{"compound": "NiTeO₄", "space_group": "P2₁/c, No. 14", "system": "temperature: 300, mass of: Te, mass: 183.8", "method": "Boltzmann equation in r2SCAN, with Te's mass set to 183.8", "mean fractional linewidth ⟨Γ/ω⟩ at room temperature from the phonon BTE (r2SCAN, one element assigned a different mass) [%]": 0.92, "share of κ_lat due to interband phonon tunnelling at room temperature (r2SCAN, Boltzmann equation, mass substitution on one element) [%]": 1.01, "four-phonon scattering fraction for heat-carrying modes at room temperature from the Boltzmann transport equation with r2SCAN and an altered atomic mass for one element [%]": 3.6, "Λ_50 at room temperature (phonon BTE, r2SCAN, mass of one element changed) [nm]": 62.7}
{"compound": "LiCrBr₄", "space_group": "P2/c, No. 13", "system": "temperature: 300, mass of: Li, mass: 52.0", "method": "Boltzmann equation in r2SCAN+rVV10, with Li's mass set to 52", "mean fractional linewidth ⟨Γ/ω⟩ at room temperature from the phonon BTE (r2SCAN, one element assigned a different mass) [%]": 2.63, "share of κ_lat due to interband phonon tunnelling at room temperature (r2SCAN, Boltzmann equation, mass substitution on one element) [%]": 8.39, "four-phonon scattering fraction for heat-carrying modes at room temperature from the Boltzmann transport equation with r2SCAN and an altered atomic mass for one element [%]": 11.3, "Λ_50 at room temperature (phonon BTE, r2SCAN, mass of one element changed) [nm]": 18.1}
{"compound": "β-AuSe", "space_group": "C2/m", "system": "temperature: 300, mass of: Se, mass: 197.0", "method": "Boltzmann equation in r2SCAN+rVV10, with Se's mass set to 197", "mean fractional linewidth ⟨Γ/ω⟩ at room temperature from the phonon BTE (r2SCAN, one element assigned a different mass) [%]": 0.85, "share of κ_lat due to interband phonon tunnelling at room temperature (r2SCAN, Boltzmann equation, mass substitution on one element) [%]": 0.36, "four-phonon scattering fraction for heat-carrying modes at room temperature from the Boltzmann transport equation with r2SCAN and an altered atomic mass for one element [%]": 12.0, "Λ_50 at room temperature (phonon BTE, r2SCAN, mass of one element changed) [nm]": 46.2}
{"compound": "LiCl", "space_group": "P63mc", "system": "temperature: 300, mass of: Li, mass: 35.5", "method": "Boltzmann equation in r2SCAN+rVV10, with Li's mass set to 35.5", "mean fractional linewidth ⟨Γ/ω⟩ at room temperature from the phonon BTE (r2SCAN, one element assigned a different mass) [%]": 2.65}
{"compound": "Fe₂SnS₄", "space_group": "Pnma, No. 62", "system": "temperature: 300, grain: 50, mass of: Sn, mass: 28.1", "method": "Boltzmann equation in r2SCAN, with Sn's mass set to 28.1", "mean fractional linewidth ⟨Γ/ω⟩ at room temperature from the phonon BTE (r2SCAN, one element assigned a different mass) [%]": 5.36, "share of κ_lat due to interband phonon tunnelling at room temperature (r2SCAN, Boltzmann equation, mass substitution on one element) [%]": 32.93, "four-phonon scattering fraction for heat-carrying modes at room temperature from the Boltzmann transport equation with r2SCAN and an altered atomic mass for one element [%]": 17.8, "Λ_50 at room temperature (phonon BTE, r2SCAN, mass of one element changed) [nm]": 7.4}
{"compound": "Sc₃CrO₆", "space_group": "R3̄, No. 148", "system": "temperature: 300, mass of: Cr, mass: 192.2", "method": "Boltzmann equation in r2SCAN, with Cr's mass set to 192.2", "mean fractional linewidth ⟨Γ/ω⟩ at room temperature from the phonon BTE (r2SCAN, one element assigned a different mass) [%]": 1.10, "share of κ_lat due to interband phonon tunnelling at room temperature (r2SCAN, Boltzmann equation, mass substitution on one element) [%]": 3.66, "four-phonon scattering fraction for heat-carrying modes at room temperature from the Boltzmann transport equation with r2SCAN and an altered atomic mass for one element [%]": 2.0, "Λ_50 at room temperature (phonon BTE, r2SCAN, mass of one element changed) [nm]": 133.6}
{"compound": "CrP₂O₇", "space_group": "P2₁, No. 4", "system": "temperature: 300, mass of: Cr, mass: 200.0", "method": "Boltzmann equation in r2SCAN, with Cr's mass set to 200", "mean fractional linewidth ⟨Γ/ω⟩ at room temperature from the phonon BTE (r2SCAN, one element assigned a different mass) [%]": 1.63, "share of κ_lat due to interband phonon tunnelling at room temperature (r2SCAN, Boltzmann equation, mass substitution on one element) [%]": 5.29, "four-phonon scattering fraction for heat-carrying modes at room temperature from the Boltzmann transport equation with r2SCAN and an altered atomic mass for one element [%]": 18.2, "Λ_50 at room temperature (phonon BTE, r2SCAN, mass of one element changed) [nm]": 32.6}
{"compound": "AgCu₂AsTe₄", "space_group": "I4̄2m, No. 121", "system": "temperature: 300, mass of: As, mass: 27.0", "method": "Boltzmann equation in r2SCAN+rVV10, with As's mass set to 27", "mean fractional linewidth ⟨Γ/ω⟩ at room temperature from the phonon BTE (r2SCAN, one element assigned a different mass) [%]": 2.31, "four-phonon scattering fraction for heat-carrying modes at room temperature from the Boltzmann transport equation with r2SCAN and an altered atomic mass for one element [%]": 22.8, "Λ_50 at room temperature (phonon BTE, r2SCAN, mass of one element changed) [nm]": 35.5}
{"compound": "La₃GaTe₂", "space_group": "C2/m, No. 12", "system": "temperature: 300, mass of: Te, mass: 50.0", "method": "Boltzmann equation in r2SCAN, with Te's mass set to 50", "mean fractional linewidth ⟨Γ/ω⟩ at room temperature from the phonon BTE (r2SCAN, one element assigned a different mass) [%]": 0.85, "share of κ_lat due to interband phonon tunnelling at room temperature (r2SCAN, Boltzmann equation, mass substitution on one element) [%]": 1.90, "four-phonon scattering fraction for heat-carrying modes at room temperature from the Boltzmann transport equation with r2SCAN and an altered atomic mass for one element [%]": 8.8, "Λ_50 at room temperature (phonon BTE, r2SCAN, mass of one element changed) [nm]": 57.8}
{"compound": "CuPt₂Se₄", "space_group": "P2/m, No. 10", "system": "temperature: 300, mass of: Cu, mass: 200.0", "method": "Boltzmann equation in r2SCAN+rVV10, with Cu's mass set to 200", "mean fractional linewidth ⟨Γ/ω⟩ at room temperature from the phonon BTE (r2SCAN, one element assigned a different mass) [%]": 1.23, "share of κ_lat due to interband phonon tunnelling at room temperature (r2SCAN, Boltzmann equation, mass substitution on one element) [%]": 2.66, "four-phonon scattering fraction for heat-carrying modes at room temperature from the Boltzmann transport equation with r2SCAN and an altered atomic mass for one element [%]": 8.1, "Λ_50 at room temperature (phonon BTE, r2SCAN, mass of one element changed) [nm]": 131.7}
{"compound": "AgHg₂InTe₄", "space_group": "I4̄2m, No. 121", "system": "temperature: 300, mass of: Hg, mass: 112.4", "method": "Boltzmann equation in r2SCAN, with Hg's mass set to 112.4", "mean fractional linewidth ⟨Γ/ω⟩ at room temperature from the phonon BTE (r2SCAN, one element assigned a different mass) [%]": 6.90, "share of κ_lat due to interband phonon tunnelling at room temperature (r2SCAN, Boltzmann equation, mass substitution on one element) [%]": 10.00, "four-phonon scattering fraction for heat-carrying modes at room temperature from the Boltzmann transport equation with r2SCAN and an altered atomic mass for one element [%]": 37.0, "Λ_50 at room temperature (phonon BTE, r2SCAN, mass of one element changed) [nm]": 54.5}
{"compound": "PtAlO₄", "space_group": "Cmmm, No. 65", "system": "temperature: 300, mass of: Pt, mass: 27.0", "method": "Boltzmann equation in r2SCAN, with Pt's mass set to 27", "mean fractional linewidth ⟨Γ/ω⟩ at room temperature from the phonon BTE (r2SCAN, one element assigned a different mass) [%]": 0.52, "share of κ_lat due to interband phonon tunnelling at room temperature (r2SCAN, Boltzmann equation, mass substitution on one element) [%]": 0.37, "four-phonon scattering fraction for heat-carrying modes at room temperature from the Boltzmann transport equation with r2SCAN and an altered atomic mass for one element [%]": 3.2, "Λ_50 at room temperature (phonon BTE, r2SCAN, mass of one element changed) [nm]": 71.5}